Simulation summary

compound  symmetry  method  refractive index at long wavelengths  electronic permittivity  refractive index at 589 nm  birefringence at long wavelengths  birefringence at 589 nm  Abbe number
Li3MnAsO6  C2  r²SCAN+U shifted to the HSE06 gap  2.01  4.04  2.07  0.175  0.203  22